Calculated properties

hybrid DFT (HSE06) run on InCs2PO4 (P2_13) finished: net magnetic moment = 0.00 μB/atom